{"formula": "Sr3Zn2In9", "sg": "Immm", "xc": "r2SCAN", "reflectance (450 nm) [%]": 68, "reflectance (550 nm) [%]": 65, "reflectance (633 nm) [%]": 65, "reflectance (650 nm) [%]": 65}
{"formula": "tetragonal intermetallic TaGa2Al", "sg": "I4/mmm", "xc": "r2SCAN", "reflectance (450 nm) [%]": 56, "reflectance (550 nm) [%]": 49, "reflectance (633 nm) [%]": 52, "reflectance (650 nm) [%]": 53}
{"formula": "orthorhombic intermetallic Ca2In5Bi", "sg": "Pbam", "xc": "r2SCAN", "reflectance (450 nm) [%]": 77, "reflectance (550 nm) [%]": 78, "reflectance (633 nm) [%]": 79, "reflectance (650 nm) [%]": 80}
{"formula": "hexagonal titanium gallium aluminum oxide (Ti4GaAlO2)", "sg": "P-6m2", "xc": "r2SCAN", "reflectance (450 nm) [%]": 52, "reflectance (550 nm) [%]": 56, "reflectance (633 nm) [%]": 59, "reflectance (650 nm) [%]": 59}